TaWMo2P4 (space group P3m1), (11-20) surface, 6.4 Å film; r²SCAN+SOC (remark: doubtful: it includes the strain energy of another functional's geometry); γ_surf: 2.51 J m⁻²
CaScZnGa, slab cut parallel to the (110) plane, about 7 Å thick, with Mg for the outermost Ca; HSE06; vacuum work function: 4.04 eV